Q: What does PBE+D3(BJ) give for BiSbTe3 (space group No. 12) (C2/m order with 56% unlike pairs)?
A: The volume is 32.4 Å³/atom.

Q: What does r²SCAN give for a 2D sheet of GeSnS2Se2 (+2.4% uniaxial strain along a shortest lattice vector, other dimensions held)?
A: The mean distance to the nearest neighbour is 2.503 Å, the height between the outermost atoms is 3.083 Å, the shortest distance from S to its first shell of neighbours is 2.401 Å and the longest distance from S to its first shell of neighbours is 2.593 Å.